Simulation summary

Al1 Ga1 N1 Sb1 (Pmn21) was studied in HLE17, where its theoretical VBM–CBM gap equals 0.00 eV.
Al1 Hg1 Sc1 Se2 Te2 (C2) (on the lattice of HgAlGaSe2Te2) was studied in r2SCAN, where its direction-averaged hole mass m_h (harmonic mean) equals 1.347 m0.
Within SevenNet-0 (machine-learned potential), Ni3 Pt4 Si4 V1 (Pm) is found to have a compression modulus of 188 GPa.
ordered BaZn3.5Cd0.5 (P-4m2) (-1% uniaxial strain along [110]) was studied in PBEsol, where its V/N equals 21.9 Å³/atom.
Experimentally, unstrained SnSe (orthorhombic distorted rocksalt) has a band gap of 0.9 eV. stannous selenide (P21/m) (-3% uniaxial strain along [100], other dimensions held) was studied in HSE06, where its theoretical VBM–CBM gap equals 0.64 eV.
Ca1 Ge1 O7 Si1 Zr1 (P1) was studied in SG4, where its V/N equals 13.0 Å³/atom.
Within PET-OMat-S (machine-learned potential), Ba1 Cd3 Mg2 (P4/mmm) is found to have an enthalpy of formation of -0.17 eV/atom.
Ga3AlNAs3 (Pmm2) was studied in r2SCAN, where its cell length a equals 3.777 Å, its cell parameter along the b axis equals 3.844 Å, its unit-cell parameter c equals 10.55 Å, its D_calc equals 5.151 g/cm³ and its mean nearest-neighbour distance equals 2.276 Å.